- Hg2 Mg1 Se4 Zn1 (R3m): rVV10 calculated VBM–CBM gap 0.0 eV
- Al2 Ga2 N3 Sb1 (Cm): DFT-HSE06 calculated VBM–CBM gap 0.0 eV
- Cd4SSeTe2 (P-42m): evGW@r²SCAN calculated VBM–CBM gap 1.4 eV
- Na2Hg2TeSe (C2/m): DSH+SOC calculated VBM–CBM gap 2.0 eV
- HfWC (P31m): DFT-HSE06 calculated VBM–CBM gap 0.0 eV
- C2 Nb1 Ta2 W1 (P3m1): HISS calculated VBM–CBM gap 0.0 eV
- Cl1 Cs1 F6 (R-3), +1.6% (0001) biaxial strain: DFT-HSE06 calculated VBM–CBM gap 4.6 eV
- O5 Se1 Ti6 (P-62m), -2% (10-10) biaxial strain: DFT-PBEsol calculated VBM–CBM gap 0.0 eV
- Al1 Ga1 Lu3 N5 (I4mm), at the lattice parameters of Sc3GaAlN5: DFT-HSE06 (remark: doubtful) calculated VBM–CBM gap 0.6 eV
- As2 Ga4 N1 P1 (Amm2): DFT-HSE06 calculated VBM–CBM gap 0.0 eV
- Sc2AgIn (P4/mmm), at 1 GPa: revTPSS calculated VBM–CBM gap 0.0 eV
- F6 Ga1 In1 K1 Na1 (F-43m), +4.5% [001]/[110] shear strain: M06-SX calculated VBM–CBM gap 5.3 eV
- stannite Cu2CdSiTe4 (I-42m), uniaxial strain ∥ [100]: -3%: DFT-r2SCAN calculated VBM–CBM gap 0.7 eV
- Cr1 Ni4 Pd1 (F-43m): HSEsol (remark: not the ground state) calculated VBM–CBM gap 0.0 eV
- Cd2 Mg1 S3 (P3m1): GW (G0W0@PBE) calculated VBM–CBM gap 2.5 eV
- Ag1 Al1 (Pmmn): DFT-HSE06 calculated VBM–CBM gap 0.0 eV